HISS run on chlorine substituting for oxygen in amorphous gallium zinc oxide with Ga:Zn = 5:1, mean over sites (remark: a learned potential made the glass; not checked against measurements) finished: Fermi level, counted upwards from the conduction band minimum, at which the ion takes two electrons and parts into a neutral O vacancy and a distant ion (charge +1) = -0.77 eV
r2SCAN+rVV10 run on clean Rh(111), band of the Rh-Si stretch of Si bonded to three C and Rh (mixed with the skeletal bend at Si bonded to three C and Rh; one mode per cell) at the reacting site after the step SiMe3(NMe2) → SiMe3* + NMe2*, 1.0 nm² cell (remark: such values missed their lab check in r2SCAN+rVV10; the product may have lower forms) finished: harmonic vibrational frequency = 312 cm-1, harmonic frequency with H replaced by D = 289 cm-1
B3LYP-D4/C-PCM run on second activated complex in the rupture of the Si–N bond of SiF3–N(SiH3)2 (a cluster mimicking silicon nitride) by HF2⁻ in aqueous medium, 2 further explicit waters, etchant at 1 mol/L, associative path; at this point: Si-F forms and H transfer finished: Si-N bond distance (bond to the leaving group) = 1.777 Å, imaginary frequency magnitude = 154 cm-1, bond-forming Si–F distance = 2.194 Å, angle between the forming bond and the leaving-group bond = 179 degrees
HSE06-D3(BJ)//r2SCAN+rVV10 run on clean GaAs (110) facet, reaction Al(CH3)3(g) → Al(CH3)2* + CH3* (dissociative adsorption; Al(CH3)2 goes to the Ga atom and CH3 to the As atom) at two top atoms that face each other across a trough (bare Ga and bare As), 1.35 nm² cell (remark: r2SCAN+rVV10 missed its lab check on barriers) finished: forward reaction barrier from the adsorbed state = 2.41 eV, ETS relative to separated reactants = 0.99 eV, Ea,rev = 1.19 eV
r2SCAN+rVV10 on rescaled r2SCAN geometries run on PtAl2 [Fm-3m], interstitial N (N_i), under 1 bar each of NH3 and H2, if no compound forms (remark: not checked against measurements; the lowest interstitial has a host atom off its site, which may take a high barrier to reach; in the undisturbed crystal it would dissolve less, bind to vacancies much more strongly and perhaps move faster) finished: log₁₀ ceq (dissolved N atoms per host atom, T = 100 °C) = -9.3, log₁₀ ceq (dissolved N atoms per host atom, T = 400 °C) = -4.2
RPBE on r2SCAN geometries run on MoSi2 [I4/mmm], K migration by the vacancy mechanism, on Si's site, paired with a vacancy of Si, rich limits set by the pure elements or spontaneous vacancies, ignoring other compounds (remark: the same calculation in r2SCAN missed its lab check; may not be converged with the cell's size; diffusion in real samples may be far faster) finished: activation energy for diffusion including vacancy formation in the molybdenum-rich limit = 1.73 eV, activation energy for diffusion including vacancy formation in the silicon-rich limit = 2.42 eV
r2SCAN+rVV10 run on amorphous CaMgSi2O6, reaction Ca-O + HF → Ca-F + H-O of one molecule with one Ca-O bond, at one 2.43 Å bond picked as typical, with the attacked Ca bonded to 7 O, and the leaving O to 1 Si and 3 Ca at angles of 105°, 110° and 117° to the bond, in the product (remark: a learned potential made the glass; other bonds change too) finished: partial charge of the attacked calcium from Bader analysis = 1.63 e, leaving O Bader charge = -1.55 e, Bader charge of the molecule-derived F = -0.81 e, transferred-H Bader charge = 0.68 e
G0W0@ωB97X-D3(BJ)//ωB97X-D3(BJ) run on gaseous Fe(C6H6)(C4H6), name: (benzene)(butadiene)iron (remark: not checked against measurements) finished: binding energy of occupied level 1 counted down from the HOMO, degenerate levels counted once = 6.5 eV, binding energy of occupied level 2 counted down from the HOMO, degenerate levels counted once = 7.0 eV, binding energy of occupied level 3 counted down from the HOMO, degenerate levels counted once = 7.3 eV, binding energy of occupied level 4 counted down from the HOMO, degenerate levels counted once = 8.6 eV, binding energy of occupied level 5 counted down from the HOMO, degenerate levels counted once = 10.5 eV, binding energy of occupied level 6 counted down from the HOMO, degenerate levels counted once = 10.7 eV